DFT results

Task: estimate the r2SCAN+rVV10 result for InAlS3 (P21/m).
Answer: computed smallest direct band-gap energy Eg,dir 2.19 eV

Task: estimate the DFT (r2SCAN) result for stillwellite-type BaBPO5(21-30) (terminated by O (out of BO2) over BaPO2 (out of Ba2BP2O2), O, a half-occupied layer of O, BaP, BO (out of BO2), O, 2 O (out of 3 O), O, BO2, BaBPO2 (out of Ba2BP2O2), O, a half-occupied layer of O and BaP and, on the other side, terminated by O over a half-occupied layer of O, BaP (out of Ba2BP2O2), O (out of 3 O), O (out of BO2), O, a half-occupied layer of O, BaBP (out of Ba2BP2O2), BO2, O, 3 O, O, BO (out of BO2) and BaP).
Answer: γ_avg 0.63 J m⁻², energy of occupied surface states above the valence band maximum 0.55 eV, depth of empty surface states below the conduction band minimum 0.76 eV and azimuthally averaged mean surface stress (tensile > 0) 1.1 N/m

Task: estimate the hybrid DFT (HSE06) result for InGeS3(20-1) (C2/m, monoclinic) (terminated by S over InS, from the bulk band edges).
Answer: ionization potential (IP) 5.97 eV

Q: What does DFT (r2SCAN) give for ScTiN2(10-11) (R-3m, rhombohedral) (terminated by a half-occupied layer of Sc over N)?
A: The Sc surface-atom displacement along the outward normal, referenced to the slab center is -0.05 Å.

Task: estimate the DFT (r2SCAN) result for Sc4GeTe3 (Cmmm).
Answer: formation enthalpy -1.27 eV atom⁻¹

Q: What does DFT (r2SCAN) give for CaSnO3(130) (Cmcm, orthorhombic) (terminated by CaO over 2 O)?
A: The Ca surface-atom displacement along the outward normal, referenced to the slab center is -0.06 Å and the O surface-atom displacement along the outward normal, referenced to the slab center is 0.21 Å.

Task: estimate the DFT (r2SCAN) result for a random mixed crystal of Mn3Ag0.5Cu0.5N (Pm-3m, cubic).
Answer: E_mix 1.6 meV per atom, regular solution parameter Ω 0.031 eV per shared site, net magnetic spin moment μ_spin 2.16 μB/atom, ρ 6.96 g/cm3 and volume in excess of the Vegard's law prediction 0.1 %

Q: What does hybrid DFT (HSE06) give for AgCd2AlTe4(110) (I-42m, tetragonal) (terminated by Te over 2 Cd, from the bulk band edges)?
A: The electron affinity χ is 3.93 eV.

Task: estimate the DD-RSH-CAM result for a substitutional titanium impurity at the zinc site in zinc-blende ZnTe.
Answer: zero-phonon line energy E_ZPL for capture of an electron by the defect with charge +1 1.95 eV, reorganisation energy λ for electron capture by a centre of charge +1 0.25 eV, average vibrational quantum for electron capture by a centre of charge +1 20 meV, Huang–Rhys factor (lower bound) for electron capture in the +1 charge state 12.3, classical barrier for electron capture by multiphonon emission at a center of charge +1 2.86 eV and luminescence band maximum for radiative capture of an electron by the defect with charge +1 1.69 eV

Q: What does r2SCAN+U give for A-phase VO2 (P4/ncc, tetragonal)?
A: The E_hull is 15 meV per atom and the ρ is 4.03 g/cm3.
Measurements on VO2 (monoclinic, P21/c) find a density of 4.65 g/cm³ (X-ray density).

Q: What does r2SCAN with HSE06 band edges give for a tin vacancy in cubic perovskite BaSnO3?
A: The luminescence band width at room temperature for capture of a hole by the defect with charge 0 is 0.49 eV.

Task: estimate the DFT (r2SCAN) result for the (20-1) surface of SrCa(O2)2 (C2/m) (ending in O over Sr, from the bulk band edges).
Answer: ionization potential (IP) 4.07 eV

Q: What does r2SCAN with HSE06 band edges give for a native sulfur interstitial in BiGaIr2S6 (P2_1/m, monoclinic) (in the growth that favours it most) (remark: further charges may be stable)?
A: The ΔHf (EF = E_VBM + Eg/2) is 1.38 eV.

Task: estimate the hybrid DFT (HSE06) result for a substitutional hafnium impurity at the indium site neighboring a substitutional tungsten impurity at the indium site in InGaZnO4 (P2/m, monoclinic) (an ordered alloy) (remark: Hf_In–W_In(+4) may not be converged; W_In(+3) may not be converged).
Answer: binding energy of the complex (energy cost of separating the pair) for (Hf_In-W_In)^4+ from Hf_In^+ + W_In^3+ -0.53 eV

Task: estimate the r2SCAN+rVV10 result for CrVS4 (C2).
Answer: μ_Cr 2.50 μB and μ_V 0.45 μB

Task: estimate the r2SCAN with HSE06 band edges result for a substitutional nitrogen impurity at the oxygen site in Sr6Y2Al4O15 (C2, monoclinic) (site 2a at 0 0.5 0).
Answer: emission bandwidth at room temperature for electron capture by a center of charge 0 0.73 eV

Q: What does DFT (r2SCAN) give for Sc2Se3(001) (Fddd, orthorhombic) (terminated by ScSe2 over Sc2Se2, from the bulk band edges)?
A: The ionization potential (IP) is 5.33 eV.

Q: What does r2SCAN+rVV10 give for NaZn2(SO3)2(OH)·H2O (P-1, triclinic)?
A: The E_vac − E_CBM (monolayer) is 0.86 eV, the monolayer thickness excluding van der Waals radii is 7.45 Å, the d_interlayer (bulk) is 6.66 Å and the closest interlayer contact distance is 1.75 Å.

Q: What does DFT (r2SCAN) give for a neutral fluorine vacancy in tetragonal YOF (F-rich)?
A: The E_f is 6.84 eV.

Task: estimate the DFT (r2SCAN) result for Sc2Nb(100) (C2/m, monoclinic) (terminated by Sc over ScNb).
Answer: E_surf 1.61 J m⁻²

Task: estimate the DFT (r2SCAN) result for the (105) surface of Sc5AsS4 (Immm) (ending in Sc5AsS4 over Sc5AsS4).
Answer: E_surf 0.64 J m⁻²

Q: What does DFT (r2SCAN) give for LaAgAs2(100) (Pbcm, orthorhombic) (terminated by LaAs over Ag)?
A: The direction-averaged surface stress (tensile positive) is 0.3 N/m.

Q: What does DFT (r2SCAN) give for SrRuO3(001) (C222_1, orthorhombic) (terminated by a half-occupied layer of O over SrO, O and Ru)?
A: The WF is 3.12 eV.
When SrRuO3 (perovskite, Pnma) is measured, the work function is 5.2 eV.

Task: estimate the r2SCAN with HSE06 band edges result for a substitutional aluminum impurity at the zirconium site in cubic ZrOS (remark: further charges may be stable).
Answer: emission bandwidth at room temperature for electron capture by a center of charge 0 0.51 eV